Calculated properties

| Formula | Space group | Method | Remark | Enthalpy of mixing ΔH_mix from the I4/mmm end members YAg2Al2 and LaAg2Al2 [meV atom⁻¹] |
|---|---|---|---|---|
| La2YAg6Al6 | Fmmm | r2SCAN+D3(BJ)-ATM | doubtful: it includes the strain energy of another functional's geometry | 0.773 |